Simulation summary

Formula & Space group & Case & Method & Remark & Result \\
\hline
Ba-Sc-Pd-Sn compound Ba$_2$ScPd$_4$Sn$_3$ & P$\bar{4}$m2 & neutral Pd-on-Sn antisite ($\mathrm{Pd_{Sn}}$) (5-fold site), 30-atom host supercell & hybrid DFT (HSE06) & - & electronic density of states near the Fermi level (within about 0.4 eV) 0.509 states/eV per atom \\
Rh-Pt-Ni compound Rh$_2$PtNi & P4/mmm & Ir-for-Pt substitution ($\mathrm{Ir_{Pt}}$), site fraction 1/8 & DFT (r2SCAN) & doubtful: the average over energy may be far from the value at the Fermi level itself, and can even change the other way & spin polarisation in the vicinity of the Fermi level -32.64 % \\
Hf-Co-Ga compound HfCo$_2$Ga & Fm$\bar{3}$m & neutral Ga vacancy ($\mathrm{V_{Ga}}$), supercell size: 32 atoms, reference: pure elements & MACE-MPA-0 (machine-learned potential) & - & formation enthalpy 3.40 eV \\
francium chromium selenide Fr$_2$CrSe$_2$ & Ibam & Bi-for-Cr substitution ($\mathrm{Bi_{Cr}}$), site fraction 1/6 & DFT (PBEsol) & - & lattice parameter a 7.620 Å; length of lattice vector b 14.57 Å; c 6.728 Å; average distance from the dopant site to its 4 nearest neighbors 2.819 Å; volumetric strain based on volume per atom 2.745 % \\
Pd-Ni compound PdNi$_5$ & P$\bar{3}$m1 & (10$\bar{1}$0) facet, 6.6 Å slab & PBEsol+DMFT & - & calculated E$_{gap}$ 0.00 eV \\
Zr2MnRh & P4/mmm & (110) surface, 11.3 Å film & DFT (PBEsol) & - & E$_{surf}$ 2.19 J m⁻² \\
calcium zirconium phosphide CaZrP$_2$ & R$\bar{3}$m & Sc-for-Zr substitution ($\mathrm{Sc_{Zr}}$), site fraction 1/7 & DFT (PBEsol) & - & energy of substitution 0.34 eV \\
Cd$_4$S$_3$Se & P$\bar{4}$m2 & neutral Cd vacancy ($\mathrm{V_{Cd}}$) (next to 2 S and 2 Se), 32-atom host supercell & DFT (r2SCAN) & doubtful: the moment doesn't fit the electron count, so bands are partly filled on this k-mesh & net spin magnetisation per cell 0.774 μ_B; largest local magnetic moment (spin contribution) 0.284 μ_B \\
SSeW & Pnma & two-dimensional structure, 3 ML & DFT (r2SCAN) & doubtful & effective mass of electrons 0.58 mₑ \\
WMo2Ru5 & Fmm2 & neutral Ru-on-Mo antisite, 32-atom cell & DFT (r2SCAN) & - & electronic density of states near the Fermi level (within about 0.4 eV) 0.789 states/eV per atom \\
CaFeOSe & P2$_1$ & neutral Se vacancy ($\mathrm{V_{Se}}$), 32-atom host supercell & DFT (PBEsol) & - & net spin magnetisation per cell 0.000 μ_B; largest local magnetic moment (spin contribution) 2.823 μ_B \\
magnesium vanadium chloride MgV$_2$Cl$_6$ & C2/m & - & HSE06+D3(BJ) & not the ground state & calculated maximum gap around the Fermi energy 4.084 eV; calculated energy gap between occupied and unoccupied states 4.084 eV; largest local magnetic moment (spin contribution) 2.640 μ_B \\
Ag2NiO2 & R-3m & N substituting for O, 7.14% N & mBEEF & doubtful & spin polarisation in the vicinity of the Fermi level 76.82 %; net spin magnetisation per cell 4.81 μ_B \\
Pd-Au-Cu-Sn compound PdAuCuSn$_2$ & P3m1 & (11$\bar{2}$0) facet, 4.4 Å slab & DFT (r2SCAN) & - & average nearest-neighbor distance 2.661 Å; film thickness (nucleus to nucleus) 2.959 Å; shortest interatomic distance 2.639 Å \\
SrNiCuZn & R3m & Pt substituting for Ni, 1 in 8 & WC & - & electronic density of states near the Fermi level (within about 0.4 eV) 0.498 states/eV per atom \\
Fe-Pt-Pd compound Fe$_4$Pt$_2$Pd$_3$ & C2/m & (001) facet, 15.3 Å slab & EAM (force field) & - & E$_{surf}$ 2.11 J m⁻² \\
Mg-Pd-In compound Mg$_2$Pd$_4$In$_3$ & P$\bar{3}$m1 & (11$\bar{2}$0) facet, 4.5 Å slab & DFT (r2SCAN) & - & work function Φ 4.17 eV \\
Hg$_5$S$_2$Se$_2$Te(100) & I$\bar{4}$m2 & 8.7 Å slab & DFT (PBEsol) & - & calculated E$_{gap}$ 0.40 eV \\
CdSnSiO5 & C2/c & In substituting for Si, 1 in 4 & DFT (r2SCAN) & - & lattice parameter a 6.821 Å; length of lattice vector b 8.893 Å; c 7.421 Å; average distance from the dopant site to its 4 nearest neighbors 2.019 Å; volumetric strain based on volume per atom 3.882 % \\
Y3PtAl3Ge2 & P-62m & neutral Ge vacancy, 27-atom cell & HISS+SOC & - & electronic density of states near the Fermi level (within about 0.4 eV) 0.290 states/eV per atom \\
Mn-Pd-Al compound MnPd$_3$Al$_4$ & P4/mmm & (110) facet, 10.5 Å slab & hybrid DFT (HSE06) & doubtful: it includes the strain energy of another functional's geometry & E$_{surf}$ 1.14 J m⁻² \\
TaWB & P4/mbm & - & hybrid DFT (HSE06) & - & calculated E$_{gap}$ 0.00 eV \\
Ti-Sn compound Ti$_5$Sn & Cmmm & (100) facet, 4.0 Å slab & PET-OMat-S (machine-learned potential) & - & E$_{surf}$ 1.41 J m⁻² \\
SnZnSSe & - & sheet & DFT (r2SCAN) & doubtful & IP 5.87 eV \\